DFT results

high-temperature hexagonal BaAl2O4, -0.75% uniaxial strain parallel to [1-100]
functional: B3LYP+SOC
calculated E_g^dir: 6.043 eV
strain energy: 0.318 meV atom⁻¹
longitudinal stress in uniaxial tension (+) or compression (−): -0.891 GPa
lab value: unstrained BaAl2O4 (P63): band gap 5.8 eV (approximate)

NbRuPd (space group P63/mmc)
functional: HSE
formation energy from the elements: -0.30 eV/atom

Sc3In3YN7 (space group R3m)
functional: r2SCAN+rVV10
remark: doubtful: it includes the strain energy of another functional's geometry
formation energy from the elements: -1.24 eV/atom

Ba2Ni2In (space group R-3m), at 2 GPa
functional: r²SCAN
wavenumber of the lowest-lying optical phonon at the Brillouin zone centre (negative if imaginary): 30.31 cm^-1

MgMnC2O6 (space group R-3, no. 148)
functional: HSE
wavenumber of the lowest-lying optical phonon at the Brillouin zone centre (negative if imaginary): 178.1 cm^-1

BaSiO3 (space group P212121)
functional: DFT-LDA
remark: doubtful: it includes the strain energy of another functional's geometry
formation energy from the elements: -3.24 eV/atom
lab value: formation enthalpy -1623.6 kJ/mol, or -3.3655 eV/atom (298 K)

BaSrZnO2Br2 (space group Cm)
functional: r²SCAN
static ε_r: 10.8

RbIrSe2 (space group R3m, no. 160)
functional: GGA-PBEsol
bulk modulus B: 62 GPa

XeCl2 (space group I4/mmm)
functional: SevenNet-0+D3(BJ) (machine-learned potential)
remark: doubtful: it relaxed to a cell whose proportions differ from the given one's by over 8%
stiffness matrix element C11: 19.15 GPa
stiffness matrix element C12: 20.22 GPa
stiffness matrix element C13: 10.35 GPa
stiffness matrix element C33: 25.07 GPa
stiffness matrix element C44: 5.82 GPa

HgSb2Se2Cl2 (space group C2/m, no. 12), (001)-plane biaxial strain: +1.6%
functional: GW (G0W0 from PBE)
calculated band-gap energy: 1.52 eV

RbFeF6 (space group R-3m)
functional: r2SCAN+rVV10
remark: doubtful
effective mass of electrons: 5.60 m_e

cubic BAs (space group F-43m), +1% uniaxial strain along [001]
functional: r²SCAN
volumetric mass density: 5.160 g/cc
average nearest-neighbour interatomic distance: 2.077 Å
shortest B–neighbor distance in the first coordination shell: 2.077 Å
longest B bond length in the first coordination shell: 2.077 Å
mean lateral strain ε_lat: -0.183 %
lab value: unstrained BAs (F-43m): density 5.22 g/cm³